First-principles data

HSE06 on r2SCAN geometries run on amorphous Ga2O3, Ga atom (bonded to 4 O; 3.38 Å from the defect) at an O vacancy (charge 0; the missing O was bonded to 3 Ga; nearest metals Ga at 1.5 Å, Ga at 1.6 Å, Ga at 2.1 Å, Ga at 3.2 Å and Ga at 3.4 Å) (remark: such values missed their lab check; a learned potential made the glass) finished: quadrupole coupling C_Q of ⁷¹Ga = 20.4 MHz
r2SCAN with semicore states run on a-In-Ga-O (cation ratio In:Ga = 1:2), Ga atom (bonded to 5 O at 1.90 to 1.97 Å), melt-quench model no. 8, without defects (remark: such values missed their lab check; a learned potential made the glass) finished: quadrupole coupling C_Q of ⁷¹Ga = 16.0 MHz
r²SCAN run on a-In-Ga-O (cation ratio In:Ga = 1:5), Ga atom (bonded to 4 O; 3.96 Å from the defect) at an O vacancy (charge +2; the missing O was bonded to 3 Ga; nearest metals Ga at 2.1 Å, Ga at 2.3 Å, Ga at 2.7 Å, Ga at 2.7 Å and Ga at 3.8 Å) (remark: such values missed their lab check; a learned potential made the glass) finished: quadrupole coupling C_Q of ⁷¹Ga = 31.8 MHz, field-gradient asymmetry η = 0.10
LAK on r2SCAN geometries run on a-Ga-Zn-O (cation ratio Ga:Zn = 2:1), Ga atom (bonded to 4 O at 1.82 to 1.86 Å) (the 3rd highest in coupling of 4 such), melt-quench model no. 8, without defects (remark: such values missed their lab check; a learned potential made the glass; the sign means little, as η is near 1) finished: quadrupole coupling C_Q of ⁷¹Ga = -11.0 MHz
HSE06 on r2SCAN geometries run on a-Ga-Zn-O (cation ratio Ga:Zn = 1:1), Ga atom (bonded to 5 O; 3.34 Å from the defect) at an O vacancy holding one H (charge +1; as H on metal; the missing O was bonded to 2 Ga and 1 Zn; nearest metals Ga at 1.6 Å, Ga at 2.0 Å, Zn at 2.5 Å, Zn at 3.1 Å and Zn at 3.3 Å) (remark: such values missed their lab check; a learned potential made the glass) finished: quadrupole coupling C_Q of ⁷¹Ga = -23.3 MHz
LAK on r2SCAN geometries run on a-Ga-Zn-O (cation ratio Ga:Zn = 5:1), Ga atom (bonded to 4 O at 1.81 to 2.02 Å), melt-quench model no. 8, without defects (remark: such values missed their lab check; a learned potential made the glass) finished: quadrupole coupling C_Q of ⁷¹Ga = 39.2 MHz
HSE06 on r2SCAN geometries run on non-crystalline In–Ga–Zn oxide with [In]:[Ga]:[Zn] = 2:3:1, Ga atom (bonded to 4 O; 2.44 Å from the defect) at interstitial H (charge +1; as a hydroxyl; nearest metals Ga at 2.4 Å, Ga at 2.5 Å, Ga at 2.6 Å, In at 2.8 Å and Zn at 2.8 Å) (remark: such values missed their lab check; a learned potential made the glass) finished: quadrupole coupling C_Q of ⁷¹Ga = 22.6 MHz
LAK on r2SCAN geometries run on InGaZnO4 quenched into the amorphous state at 270 K ps⁻¹, Ga atom (with a share of the trapped electrons; neighbours O at 1.85 and 1.87 Å; H at 1.68 Å; nearest metal In at 2.62 Å; 1.59 Å from the defect) at an O vacancy with one H 2.7 Å away (charge -1; as H on metal; the missing O was bonded to 1 In, 1 Ga and 1 Zn; the metals nearest to the vacant site are In at 1.3 Å, Ga at 1.6 Å, Zn at 2.7 Å, In at 3.1 Å and Ga at 3.4 Å) (remark: such values missed their lab check; a learned potential made the glass; metals trap two of the electrons, and in HSE06 such forms are almost never as stable as charge +1) finished: quadrupole coupling C_Q of ⁷¹Ga = 17.5 MHz, field-gradient asymmetry η = 0.89
r2SCAN with semicore states run on a-In-Ga-O (cation ratio In:Ga = 1:1), Ga atom (bonded to 4 O at 1.82 to 1.87 Å), melt-quench model no. 7, without defects (remark: such values missed their lab check; a learned potential made the glass) finished: quadrupole coupling C_Q of ⁷¹Ga = 13.2 MHz
LAK on r2SCAN geometries run on amorphous In-Ga-Zn oxide (In:Ga:Zn = 1:4:1), Ga atom (bonded to 4 O; 3.30 Å from the defect) at interstitial H (charge -1; as H on metal; nearest metals Ga at 1.7 Å, Ga at 1.8 Å, Ga at 2.6 Å, Zn at 2.7 Å and In at 3.1 Å) (remark: such values missed their lab check; a learned potential made the glass; usually not the lowest form at this charge) finished: quadrupole coupling C_Q of ⁷¹Ga = -24.0 MHz